DFT results

## hydroxylated β-Ga$_2$O$_3$(010) with 5.8 terminal and 5.8 bridging OH/nm², reaction O-H* + Sn(tBu)(NMe2)3 → O-Sn(tBu)(NMe2)2* + HNMe2 (first ligand exchange), surface supercell of 1.37 nm²
r²SCAN+rVV10 results
remark: not checked against measurements
ΔE$_{ads}$ before reaction (negative if bound): -1.42 eV
reaction energy ΔE, separated reactants → separated products, at the most favorable site found: -1.65 eV

## low-density non-crystalline InGaZnO$_4$ (mass density 5.53 g/cm³), O atom (neighbours Zn at 1.92 Å (which has 5 O), In at 2.02 Å (5 O), In at 2.06 Å (4 O); 2.77 Å from the defect) at an O vacancy holding two H (charge 0; as two H on metals; the missing O was bonded to 1 In, 1 Ga and 1 Zn; nearest metals Zn at 2.6 Å, In at 2.6 Å, Ga at 2.7 Å, Zn at 2.9 Å and Zn at 3.2 Å)
HSE06 on r²SCAN geometries results
remark: such values missed their lab check; a learned potential made the glass
¹⁷O C_Q: 5.55 MHz
η$_Q$: 0.13